First-principles data

## sapphire (Al2O3), Os dopant on an Al site, charge -2, spin 1/2, about C1 symmetry, nucleus: Os with 6 O at 2.08 to 2.39 Å, part of the defect and with the most spin
HSE06 results
remark: transition-metal guests' couplings missed their lab check; this charge is never the stable one; the orbital term is left out, and may be large; the isotropic part lacks core polarization; in a test radical the isotropic part was over 25% off the all-electron value
¹⁸⁹Os anisotropic hyperfine parameter b (A∥ = a + 2b): 51.2 MHz

## wurtzite GaN, Os dopant on a Ga site, charge 0, spin 1/2, about Cs symmetry, nucleus: Os with 4 N at 1.98 to 2.07 Å, part of the defect and with the most spin
r2SCAN on HSE06 geometries results
remark: transition-metal guests' couplings missed their lab check; the orbital term is left out, and may be large; the isotropic part lacks core polarization; in a test radical the isotropic part was over 25% off the all-electron value
¹⁸⁹Os anisotropic hyperfine parameter b (A∥ = a + 2b): 73.3 MHz

## bixbyite In2O3, Os dopant on an In site, charge +1, spin 1, on the In site with 6 O at a mean 2.18 Å, about Ci symmetry, nucleus: Os with 6 O at 1.99 to 2.05 Å, part of the defect and with the most spin
HSE06 results
remark: transition-metal guests' couplings missed their lab check; the orbital term is left out, and may be large; the isotropic part lacks core polarization; in a test radical the isotropic part was over 25% off the all-electron value
¹⁸⁹Os anisotropic hyperfine parameter b (A∥ = a + 2b): 40.2 MHz